Formula  Symmetry  Functional  E_form [eV/atom]
Cs2Pt2In  C2/m  r²SCAN+rVV10  -0.19